{"formula": "MgInSnAs", "sg": "P4mm", "xc": "WC", "remark": "doubtful", "mean Fermi velocity [10⁵ m/s]": 7.215}
{"formula": "ScPt2Zn", "sg": "P4/mmm", "xc": "hybrid DFT (HSE06)", "remark": "doubtful", "mean Fermi velocity [10⁵ m/s]": 10.35}
{"formula": "In2Se (diindium selenide)", "sg": "P-3m1", "xc": "r2SCAN+rVV10", "remark": "doubtful", "mean Fermi velocity [10⁵ m/s]": 8.031}
{"formula": "ZrSiC2", "sg": "Pmm2", "xc": "MS2", "remark": "doubtful", "mean Fermi velocity [10⁵ m/s]": 5.655}
{"formula": "Nb2MoRu", "sg": "P4/mmm", "xc": "OFR2", "remark": "doubtful", "mean Fermi velocity [10⁵ m/s]": 3.826}
{"formula": "InBi (indium monobismuthide)", "sg": "P-6m2", "case": "uniaxially strained by +2% along [0001]", "xc": "r2SCAN+D3(BJ)", "mean Fermi velocity [10⁵ m/s]": 10.12}
{"formula": "CdZn", "sg": "Pm-3m", "xc": "DFT (LDA)", "remark": "doubtful", "mean Fermi velocity [10⁵ m/s]": 13.09}
{"formula": "B19 WIr", "sg": "Pmma", "case": "+2.4% uniaxial strain along [001]", "xc": "r2SCAN+D3(BJ)", "remark": "doubtful", "mean Fermi velocity [10⁵ m/s]": 5.413}
{"formula": "CuCoPtPd", "sg": "Pmmm", "xc": "DFT (r2SCAN)", "remark": "doubtful", "mean Fermi velocity [10⁵ m/s]": 4.597}
{"formula": "TiRh", "sg": "P4/mmm", "case": "uniaxially strained by +1.5% along [001]", "xc": "hybrid DFT (HSE06)", "mean Fermi velocity [10⁵ m/s]": 5.665}
{"formula": "L12 VRh3", "case": "(001) in-plane biaxial strain of -0.8%", "xc": "MS-PBEl", "mean Fermi velocity [10⁵ m/s]": 5.190, "energy relative to the unstrained cell [meV/atom]": 4.842, "mean in-plane stress, positive in tension [GPa]": -4.082}
{"formula": "CsCl-type cobalt monosilicide", "sg": "Pm-3m", "case": "uniaxially strained by -1.6% along [001]", "xc": "rSCAN", "mean Fermi velocity [10⁵ m/s]": 2.526, "spin polarisation near the Fermi level [%]": -65.96, "largest spin moment on one atom [μB]": 0.920}
{"formula": "HfN (hafnium(III) nitride)", "sg": "P63/mmc", "case": "uniaxially strained by -1.5% along [0001]", "xc": "DFT (PBEsol)", "remark": "doubtful", "mean Fermi velocity [10⁵ m/s]": 5.114}
{"formula": "ZnSbAs", "sg": "P3m1", "xc": "MS0", "remark": "doubtful", "mean Fermi velocity [10⁵ m/s]": 9.682}
{"formula": "TaAg2", "sg": "Immm", "xc": "DFT (PBEsol)", "mean Fermi velocity [10⁵ m/s]": 4.583, "shear modulus (Hill average) [GPa]": 51.21, "Young's modulus (Hill average) [GPa]": 139.5, "Poisson's ratio (Hill average)": 0.362, "longitudinal speed of sound in a polycrystal [km/s]": 4.238, "transverse speed of sound in a polycrystal [km/s]": 1.972}
{"formula": "L12 Ni3Sn", "case": "(001) in-plane biaxial strain of -1%", "xc": "DFT (r2SCAN)", "mean Fermi velocity [10⁵ m/s]": 1.559, "energy relative to the unstrained cell [meV/atom]": 2.167, "mean in-plane stress, positive in tension [GPa]": -2.738}
{"formula": "Sr2PtCd", "sg": "R3m", "xc": "r2SCAN+SOC", "remark": "doubtful", "mean Fermi velocity [10⁵ m/s]": 4.693}
{"formula": "AuCu I", "case": "uniaxially strained by -0.8% along [110]", "xc": "vdW-DF3-opt2", "remark": "doubtful", "mean Fermi velocity [10⁵ m/s]": 9.438}
{"formula": "TaNiGa2", "sg": "P4/mmm", "xc": "DFT (PBEsol)", "remark": "doubtful", "mean Fermi velocity [10⁵ m/s]": 4.292}
{"formula": "FeSi (iron monosilicide)", "sg": "Pm-3m", "xc": "DFT (r2SCAN)", "remark": "doubtful", "mean Fermi velocity [10⁵ m/s]": 1.529}
{"formula": "CrNi3", "sg": "Pmmm", "xc": "optB86b-vdW", "mean Fermi velocity [10⁵ m/s]": 2.421, "spin polarisation near the Fermi level [%]": 4.85, "largest spin moment on one atom [μB]": 0.230}
{"formula": "Cu3Au-type PtCu3", "case": "+3% uniaxial deformation along [110], cell otherwise fixed", "xc": "DFT (PBEsol)", "remark": "doubtful", "mean Fermi velocity [10⁵ m/s]": 5.256}
{"formula": "L12 VPd3", "case": "(001) in-plane biaxial strain of -0.5%", "xc": "AM05", "remark": "doubtful", "mean Fermi velocity [10⁵ m/s]": 2.108}
{"formula": "HfSe", "sg": "P63/mmc", "xc": "HSE03", "remark": "doubtful", "mean Fermi velocity [10⁵ m/s]": 6.032}
{"formula": "BaSrRhGe", "sg": "R3m", "xc": "optB88-vdW", "remark": "doubtful", "mean Fermi velocity [10⁵ m/s]": 2.201}
{"formula": "WMoNi2", "sg": "P4/mmm", "xc": "DFT (PBEsol)", "remark": "doubtful", "mean Fermi velocity [10⁵ m/s]": 3.537}
{"formula": "AuAgIn2", "sg": "P3m1", "case": "on the lattice of AuCuIn2", "xc": "DFT (PBEsol)", "remark": "doubtful", "mean Fermi velocity [10⁵ m/s]": 7.899}
{"formula": "CaAl2Sb", "sg": "P4/mmm", "case": "at the lattice parameters of CaIn2Sb", "xc": "DFT (PBEsol)", "remark": "doubtful", "mean Fermi velocity [10⁵ m/s]": 6.901}
{"formula": "CsCl-type YSb", "sg": "Pm-3m", "xc": "hybrid DFT (HSE06)", "remark": "doubtful", "mean Fermi velocity [10⁵ m/s]": 4.193}
{"formula": "Ag2AuSn", "sg": "P3m1", "xc": "LDA+SOC", "remark": "doubtful", "mean Fermi velocity [10⁵ m/s]": 10.43}
{"formula": "Nb3Al (triniobium aluminide)", "sg": "P4/mmm", "case": "strained +4.5% in shear between [110] and [001]", "xc": "DFT (r2SCAN)", "remark": "doubtful", "mean Fermi velocity [10⁵ m/s]": 3.515}
{"formula": "NiAg3", "sg": "I4/mmm", "xc": "revTPSS", "mean Fermi velocity [10⁵ m/s]": 5.368}